Computed values

| compound | system | theory | remark | result |
|---|---|---|---|---|
| a 5-atom Pd cluster on Ag(111) | lowest form found, unreacted with the surface | RPBE | the same calculation in r2SCAN+rVV10 missed its lab check; rests on an intact structure that is metastable against reacting with the surface; this method wrongly makes the bulk metal magnetic | excess energy per atom relative to the bulk metal 0.62 eV |
| 3-atom Re cluster on clean Ge(100), p(2×2) asymmetric-dimer reconstruction | lowest form found, including any reaction with the surface | r2SCAN+rVV10 | this method missed its lab check; may include a change of the surface itself; an atom lies within the surface; the lowest form lies wholly beneath the top layer; it reacts with the surface, and a lower structure may well be missing | excess energy per atom relative to the bulk metal 1.29 eV; binding energy per atom relative to free atoms (positive = bound) 6.67 eV |
| Al_3/1T-SnS₂ (monolayer) | lowest form found, unreacted with the surface | r2SCAN+rVV10 | this method missed its lab check; rests on an intact structure that is metastable against reacting with the surface | excess energy per atom relative to the bulk metal 0.97 eV; binding energy per atom relative to free atoms (positive = bound) 2.77 eV |
| Ta4 cluster adsorbed on monolayer MoTe₂ | lowest form found, unreacted with the surface | DFT (PBEsol) | the same calculation in r2SCAN+rVV10 missed its lab check | excess energy per atom relative to the bulk metal 3.31 eV; binding energy per atom relative to free atoms (positive = bound) 5.63 eV; energy required to break up into separate 2- and 2-atom clusters on the surface 5.28 eV |
| 5-atom iron cluster supported on β-Si₃N₄(101̄0) bearing 4.5 NH₂ and 4.5 NH per square nanometre | lowest form found, unreacted with the surface | r2SCAN+rVV10 | this method missed its lab check | excess energy per atom relative to the bulk metal 2.10 eV; binding energy per atom relative to free atoms (positive = bound) 2.78 eV |
| a 3-atom Zn cluster on bare C54-TiSi2(001) | lowest form found, including any reaction with the surface | DFT (PBEsol) | the same calculation in r2SCAN+rVV10 missed its lab check; it reacts with the surface, and a lower structure may well be missing; the thin slab distorts; the surface is metastable, as it has a lower form | excess energy per atom relative to the bulk metal 0.20 eV; binding energy per atom relative to free atoms (positive = bound) 1.38 eV |
| 3-atom Mo cluster on Mo(110), with half a layer of O in threefold hollows (2×1) | lowest form found, including any reaction with the surface | RPBE | the same calculation in r2SCAN+rVV10 missed its lab check; it reacts with the surface, and a lower structure may well be missing | excess energy per atom relative to the bulk metal 0.79 eV |
| 6-atom palladium nucleus on the clean distorted cubic TaN(100) surface | lowest form found, unreacted with the surface | RPBE | the same calculation in r2SCAN+rVV10 missed its lab check; rests on an intact structure that is metastable against reacting with the surface; this method wrongly makes the bulk metal magnetic; a soft, vacancy-free slab, unlike the real crystal | excess energy per atom relative to the bulk metal 0.15 eV |
| 5-atom molybdenum nucleus on the clean IrO₂(110) surface | lowest form found, unreacted with the surface | RPBE | the same calculation in r2SCAN+rVV10 missed its lab check; rests on an intact structure that is metastable against reacting with the surface; the thin slab distorts | excess energy per atom relative to the bulk metal 0.81 eV; binding energy per atom relative to free atoms (positive = bound) 4.84 eV; energy required to break up into separate 3- and 2-atom clusters on the surface 0.36 eV |